Simulation summary

HSE06 run on C interstitial near the SiO2/4H-SiC(1-100) interface, 0.2 Å into the 4H-SiC from interface 1, bonded to 1 C + 1 O at charge +2, bonded to 1 C + 1 O + 1 Si at charge -4 (remark: one site in one model; its depth differs with its charge; this method missed its lab check) finished: isotropic C-13 hyperfine coupling of the atom with the most spin at charge state -3 = 347.4 MHz